Simulation summary

| compound | system | method | remark | ΔE of the fourth-lowest split CBM level relative to the undoped CBM [eV] | share of the conduction band edge spectral weight carried by its fourth-lowest sublevel [%] |
|---|---|---|---|---|---|
| 3C-SiC (F-43m) with Ti on 3.12% of the C sites (1.5×10²¹ cm⁻³) | periodic array of neutral dopants, at the undoped r2SCAN lattice, site symmetry 3m, no spin-orbit coupling | HSE06 on r2SCAN geometries | not checked against measurements; the conduction band edge is ill-defined | 0.912 | 9 |